When Fe2Pd8Al [C2/m] is calculated with DFT (r2SCAN), the local magnetic moment on Fe is 3.48 μB.
We ran DFT (r2SCAN) on Fe3C [#167] and found that its local magnetic moment on Fe is 2.31 μB and its local magnetic moment on C is -0.18 μB.
We ran DFT (r2SCAN) on MgMnPtO6 [#163] and found that its local magnetic moment on Mn is 2.38 μB, its local magnetic moment on Pt is -0.27 μB and its local magnetic moment on O is -0.22 μB.
When MnFeCo14 [#65] is calculated with DFT (r2SCAN), the local magnetic moment on Mn is 3.34 μB and the local magnetic moment on Fe is 2.99 μB.
When Fr2Cu3CoF12 [#12] is calculated with r2SCAN+U, the local magnetic moment on Co is 3.01 μB.
When Mn2PtTe6 [#162] is calculated with r2SCAN+rVV10, the local magnetic moment on Mn is 3.69 μB and the local magnetic moment on Te is -0.13 μB.
We ran r2SCAN+U on Mn3AsO8 [#186] and found that its local magnetic moment on Mn is 2.96 μB.
When Cs2CePa2Se6 [#12] is calculated with r2SCAN+rVV10, the local magnetic moment on Ce is 1.07 μB and the local magnetic moment on Pa is 1.22 μB.